| Formula | Symmetry | Theory | E_form [eV per atom] | lab value |
|---|---|---|---|---|
| V2O5 | P4/nmm | r2SCAN+rVV10 | -2.47 | V2O5 (Pmmn): formation enthalpy -1562 kJ/mol (298 K) |
| Ni3Sr2KN3 | Pmmm | r2SCAN | -0.45 | - |